Simulation summary

r²SCAN run on CaCuGe2O6 (space group P2_1/c) finished: elastic constant (C11) = 206 GPa, elastic constant (C12) = 82.3 GPa, elastic constant (C13) = 65.7 GPa, elastic constant (C22) = 180 GPa, elastic constant (C23) = 79.4 GPa, elastic constant (C33) = 185 GPa